DFT results

Compound  expt.  Method  VBO (film relative to the substrate) [eV]  CBO (film relative to the substrate) [eV]
Pnma Ca3AsN(110) on P63mc ZnO(0001)A  -  r2SCAN+rVV10 with HSE06 band edges  2.10  1.21
cubic BeSe(110)/hexagonal WSe₂(0001) heterostructure  -  r2SCAN+rVV10 with HSE06 band edges  -1.31  0.608
orthorhombic BaBr₂(100)/tetragonal SnO₂(100) heterostructure  -  r2SCAN+rVV10 with HSE06 band edges  1.48  3.82
Pnma BaCO3(001) on P63mc ZnO(10-10)  -  r2SCAN+rVV10 with HSE06 band edges  -1.70  2.04
R-3 CaPdF6(11-20) on P42/mnm SnO2(101)  -  r2SCAN+rVV10 with HSE06 band edges  -1.79  -0.207
rhombohedral LiCoO₂(101̄4)/B1 LiF(100) heterostructure  the interface of LiF with LiCoO2: valence band offset 4.5 eV (in size, film, LiF thermally evaporated on LiCoO2, XPS core levels)  r2SCAN+rVV10 with HSE06 band edges  3.79  -3.81
R-3c Cr2O3(01-12) on F-43m ZnS(110)  -  r2SCAN+rVV10 with HSE06 band edges  -0.591  0.550
cubic perovskite RbCaF₃(110)/rhombohedral TlBiTe₂(101̄4) heterostructure  -  r2SCAN+rVV10 with HSE06 band edges  -5.13  3.39